DFT results

Formula; Symmetry; Functional; Remark; Formation energy from the elements [eV per atom]
In3AlP2Sb2; Pm; MS1; doubtful: it includes the strain energy of another functional's geometry; -0.17
C12H4F4At2O2; P-1, triclinic; rVV10; -; -0.41